Simulation summary

Crystal; Space group; Case; Method; Remark; Result
Si; Fd-3m, No. 227; ordered alloy with Sn on 1 of 8 Si sites, P-43m Si7Sn cell, zero net charge, [111] tensile loading, transverse and shear stresses relaxed; DFT-r2SCAN; -; "σ_true (tension, ε = 1%) 1.68 GPa; σ_true (tension, ε = 2.5%) 4.12 GPa; σ_true (tension, ε = 5%) 7.91 GPa; σ_true (tension, ε = 7.5%) 11.3 GPa; σ_true (tension, ε = 10%) 14.2 GPa; σ_true (tension, ε = 12.5%) 16.4 GPa"
TaN; Fm-3m, No. 225; stretched along [111], otherwise unconstrained; DFT-PBEsol; in r2SCAN the structure is unstable, or nearly so, even before it's strained; σ_true (tension, ε = 60%) 100.7 GPa
GaN; P63mc, No. 186; hexagonal wurtzite, hydrostatic pressure held at 8 GPa, stretched along [2-1-10], other stresses kept at their hydrostatic values, stress and strain zeroed after pressurization; RPBE; -; "σ_true (tension, ε = 15%) 29.8 GPa; σ_true (tension, ε = 17.5%) 32.2 GPa; σ_true (tension, ε = 20%) 33.9 GPa; σ_true (tension, ε = 22.5%) 34.6 GPa; σ_true (tension, ε = 25%) 34.4 GPa"
GaAs; F-43m; ordered alloy with Be on 1 of 8 Ga sites, neutral Ga7BeAs8 cell of symmetry F-43m, in tension along [111], other stresses relaxed; DFT-PBEsol; -; "σ_true (tension, ε = 1%) 1.11 GPa; σ_true (tension, ε = 2.5%) 2.75 GPa; σ_true (tension, ε = 5%) 5.40 GPa; σ_true (tension, ε = 7.5%) 7.91 GPa; σ_true (tension, ε = 10%) 10.2 GPa; σ_true (tension, ε = 12.5%) 11.9 GPa"
Nb; Im-3m, No. 229; stretched along [110], otherwise unconstrained; RPBE; past the first instability in r2SCAN; "σ_true (tension, ε = 15%) 14.9 GPa; σ_true (tension, ε = 17.5%) 17.6 GPa; σ_true (tension, ε = 20%) 20.0 GPa; σ_true (tension, ε = 22.5%) 21.9 GPa; σ_true (tension, ε = 25%) 23.3 GPa; σ_true (tension, ε = 27.5%) 24.6 GPa"
RuAl; Pm-3m, No. 221; uniaxial strain ⊥ (100), zero transverse strain; DFT-PBEsol; "the structure may change to another form before the highest stress; past the first instability in r2SCAN"; "σ_true (tension, ε = 45%) 38.8 GPa; σ_true (tension, ε = 48%) 39.4 GPa; σ_true (tension, ε = 51%) 39.8 GPa; σ_true (tension, ε = 54%) 39.9 GPa; σ_true (tension, ε = 57%) 39.8 GPa; σ_true (tension, ε = 60%) 39.5 GPa"
Ir; Fm-3m, No. 225; uniaxial tension along [111] superimposed on a constant hydrostatic pressure of 4 GPa, other stress components relaxed, stress and strain relative to the hydrostatic state; DFT-PBEsol; past the first instability in r2SCAN; "σ_true (tension, ε = 10%) 48.0 GPa; σ_true (tension, ε = 12.5%) 52.5 GPa; σ_true (tension, ε = 15%) 54.6 GPa; σ_true (tension, ε = 17.5%) 55.3 GPa; σ_true (tension, ε = 20%) 55.1 GPa; σ_true (tension, ε = 22.5%) 53.6 GPa"
Ta; Im-3m, No. 229; uniaxial tension along [100] superimposed on a constant hydrostatic pressure of 4 GPa, other stress components relaxed, stress and strain relative to the hydrostatic state; DFT-r2SCAN; -; "σ_true (tension, ε = 15%) 14.5 GPa; σ_true (tension, ε = 16.5%) 14.8 GPa; σ_true (tension, ε = 17.5%) 14.7 GPa; σ_true (tension, ε = 18.1%) 14.3 GPa; σ_true (tension, ε = 18.8%) 13.8 GPa; σ_true (tension, ε = 20%) 13.0 GPa"
Ru; Fm-3m, No. 225; stretched along [111], otherwise unconstrained; RPBE; -; "σ_true (tension, ε = 1%) 5.28 GPa; σ_true (tension, ε = 2.5%) 12.6 GPa"
NiAl; Pm-3m, No. 221; stretched along [111], otherwise unconstrained; DFT-PBEsol; -; "σ_true (tension, ε = 1%) 2.87 GPa; σ_true (tension, ε = 2.5%) 6.70 GPa; σ_true (tension, ε = 5%) 12.0 GPa; σ_true (tension, ε = 7.5%) 16.0 GPa; σ_true (tension, ε = 10%) 19.0 GPa; σ_true (tension, ε = 12.5%) 21.0 GPa"
AlN; P63mc, No. 186; ordered alloy with Y on 1 of 2 Al sites, WZ structure, P3m1 AlYN2 cell, charge state q = 0, Y substituted on whole (0001) planes, tension ∥ [0001], other σij = 0; DFT-PBEsol; -; "σ_true (tension, ε = 1%) 1.23 GPa; σ_true (tension, ε = 2.5%) 3.32 GPa; σ_true (tension, ε = 5%) 7.34 GPa; σ_true (tension, ε = 7.5%) 11.8 GPa; σ_true (tension, ε = 10%) 16.4 GPa; σ_true (tension, ε = 12.5%) 20.5 GPa"
Cu; Fm-3m; under a constant hydrostatic pressure of 8 GPa, in tension along [100], other stresses relaxed, stress and strain counted from the hydrostatic state; DFT-r2SCAN; past the first instability in r2SCAN; "σ_true (tension, ε = 10%) 12.4 GPa; σ_true (tension, ε = 12.5%) 15.9 GPa; σ_true (tension, ε = 15%) 19.4 GPa; σ_true (tension, ε = 17.5%) 22.6 GPa; σ_true (tension, ε = 20%) 25.6 GPa; σ_true (tension, ε = 22.5%) 28.1 GPa"
Rh; Fm-3m, No. 225; uniaxial strain ⊥ (100), zero transverse strain; RPBE; past the first instability in r2SCAN; "σ_true (tension, ε = 12%) 30.3 GPa; σ_true (tension, ε = 15%) 33.5 GPa; σ_true (tension, ε = 18%) 35.2 GPa; σ_true (tension, ε = 21%) 35.9 GPa; σ_true (tension, ε = 24%) 36.1 GPa; σ_true (tension, ε = 27%) 35.9 GPa"
ZnO; P63mc, No. 186; wurtzite phase, under uniaxial tensile stress in the [2-1-10] direction; DFT-PBEsol; -; "σ_true (tension, ε = 15%) 15.2 GPa; σ_true (tension, ε = 17.5%) 16.1 GPa; σ_true (tension, ε = 20%) 15.6 GPa"
MgO; Fm-3m, No. 225; stretched along [111], otherwise unconstrained; DFT-PBEsol; past the first instability in r2SCAN; "σ_true (tension, ε = 47.5%) 71.7 GPa; σ_true (tension, ε = 50%) 70.9 GPa"
MoSi2; I4/mmm; C11b structure, in tension along [111], other stresses relaxed; DFT-PBEsol; past the first instability in r2SCAN; σ_true (tension, ε = 20%) 37.4 GPa
Ge; Fd-3m, No. 227; stretched along [100] with all other stress components relaxed to a constant 2 GPa hydrostatic tension, stress and strain in excess of their hydrostatic values; DFT-PBEsol; -; "σ_true (tension, ε = 1%) 0.89 GPa; σ_true (tension, ε = 2.5%) 2.18 GPa; σ_true (tension, ε = 5%) 4.32 GPa; σ_true (tension, ε = 7.5%) 6.39 GPa; σ_true (tension, ε = 10%) 8.28 GPa; σ_true (tension, ε = 12.5%) 9.85 GPa"
NiSi; Pnma, No. 62; MnP-type, b < a < c, uniaxial tension along [001], all other stress components relaxed; DFT-PBEsol; not well converged with the k-mesh, so an early peak may not be real; "σ_true (tension, ε = 1%) 1.37 GPa; σ_true (tension, ε = 2.5%) 3.22 GPa; σ_true (tension, ε = 3.8%) 4.83 GPa; σ_true (tension, ε = 4.4%) 5.66 GPa; σ_true (tension, ε = 5%) 6.27 GPa; σ_true (tension, ε = 5.6%) 6.06 GPa"
Ru2Al3; I4/mmm, No. 139; Os2Al3 prototype, [100] tensile loading, all other stresses zero; DFT-r2SCAN; -; "σ_true (tension, ε = 1%) 2.73 GPa; σ_true (tension, ε = 2.5%) 6.46 GPa; σ_true (tension, ε = 5%) 12.1 GPa; σ_true (tension, ε = 7.5%) 17.1 GPa; σ_true (tension, ε = 10%) 21.2 GPa; σ_true (tension, ε = 12.5%) 24.1 GPa"
InSb; F-43m, No. 216; stretched along [110], otherwise unconstrained; DFT-r2SCAN; -; "σ_true (tension, ε = 1%) 0.59 GPa; σ_true (tension, ε = 2.5%) 1.43 GPa; σ_true (tension, ε = 5%) 2.68 GPa; σ_true (tension, ε = 7.5%) 3.81 GPa; σ_true (tension, ε = 10%) 4.74 GPa; σ_true (tension, ε = 12.5%) 5.51 GPa"
IrO2; P42/mnm, No. 136; rutile-type structure, in tension along [100], other stresses relaxed; RPBE; -; "σ_true (tension, ε = 15%) 23.6 GPa; σ_true (tension, ε = 17.5%) 28.5 GPa; σ_true (tension, ε = 20%) 33.2 GPa; σ_true (tension, ε = 22.5%) 37.4 GPa; σ_true (tension, ε = 25%) 40.4 GPa; σ_true (tension, ε = 27.5%) 41.7 GPa"
Ga2O3; C2/m, No. 12; monoclinic β-gallia structure with a > c > b and β = 104°, tensile loading in the [101] direction, all other stresses zero; DFT-PBEsol; -; "σ_true (tension, ε = 11.9%) 11.8 GPa; σ_true (tension, ε = 12.2%) 11.7 GPa; σ_true (tension, ε = 12.5%) 11.4 GPa; σ_true (tension, ε = 12.8%) 11.1 GPa; σ_true (tension, ε = 13.1%) 10.6 GPa; σ_true (tension, ε = 13.8%) 9.62 GPa"
W; Im-3m, No. 229; stretched along [210], otherwise unconstrained; DFT-r2SCAN; -; σ_true (tension, ε = 15%) 31.3 GPa
Fe; Im-3m, No. 229; stretched along [111], otherwise unconstrained; DFT-r2SCAN; functionals differ widely for this metal; "σ_true (tension, ε = 1%) 2.57 GPa; σ_true (tension, ε = 2.5%) 6.01 GPa; σ_true (tension, ε = 5%) 10.4 GPa; σ_true (tension, ε = 7.5%) 13.4 GPa; σ_true (tension, ε = 10%) 16.3 GPa; σ_true (tension, ε = 12.5%) 18.8 GPa"
SiC; P63mc, No. 186; 4H structure, uniaxial strain ⊥ (11-20), zero transverse strain; DFT-PBEsol; -; "σ_true (tension, ε = 1.2%) 5.76 GPa; σ_true (tension, ε = 3%) 13.7 GPa; σ_true (tension, ε = 6%) 25.2 GPa; σ_true (tension, ε = 9%) 34.6 GPa; σ_true (tension, ε = 12%) 42.1 GPa; σ_true (tension, ε = 15%) 47.9 GPa"
TaAl3; I4/mmm, No. 139; D022 structure, in tension along [001], other stresses relaxed; DFT-r2SCAN; past the first instability in r2SCAN; "σ_true (tension, ε = 17.5%) 31.0 GPa; σ_true (tension, ε = 20%) 32.3 GPa; σ_true (tension, ε = 22.5%) 33.1 GPa; σ_true (tension, ε = 25%) 33.3 GPa; σ_true (tension, ε = 27.5%) 33.0 GPa; σ_true (tension, ε = 30%) 32.3 GPa"
MoS2; P63/mmc; 2H polytype, in tension along [2-1-10], other stresses relaxed; r2SCAN+rVV10; -; σ_true (tension, ε = 15%) 17.3 GPa
C; Fd-3m; in tension along [221], other stresses relaxed; DFT-PBEsol; -; "σ_true (tension, ε = 13.9%) 93.1 GPa; σ_true (tension, ε = 15%) 93.0 GPa; σ_true (tension, ε = 15.6%) 90.2 GPa"
Si3N4; P63/m, No. 176; β-Si3N4 prototype, stretched along [0001] with all other strains free to relax; DFT-PBEsol; -; "σ_true (tension, ε = 15%) 47.2 GPa; σ_true (tension, ε = 17.5%) 50.3 GPa; σ_true (tension, ε = 20%) 52.2 GPa; σ_true (tension, ε = 21.3%) 52.2 GPa; σ_true (tension, ε = 22.5%) 52.2 GPa; σ_true (tension, ε = 23.2%) 51.9 GPa"
Mo; Im-3m; under a constant hydrostatic pressure of 4 GPa, in tension along [100], other stresses relaxed, stress and strain counted from the hydrostatic state; DFT-r2SCAN; -; "σ_true (tension, ε = 1%) 4.10 GPa; σ_true (tension, ε = 2.5%) 9.96 GPa; σ_true (tension, ε = 5%) 18.6 GPa; σ_true (tension, ε = 7.5%) 25.5 GPa; σ_true (tension, ε = 10%) 30.5 GPa; σ_true (tension, ε = 12.5%) 32.6 GPa"
WSe2; P63/mmc; 2H polytype, in tension along [0001], other stresses relaxed; rev-vdW-DF2; -; σ_true (tension, ε = 12.5%) 1.75 GPa
CoSi2; Fm-3m; fluorite-type structure, in uniaxial strain normal to (111), lateral lattice held; DFT-r2SCAN; -; "σ_true (tension, ε = 12%) 20.9 GPa; σ_true (tension, ε = 15%) 24.9 GPa; σ_true (tension, ε = 18%) 29.0 GPa; σ_true (tension, ε = 21%) 32.4 GPa; σ_true (tension, ε = 24%) 35.1 GPa"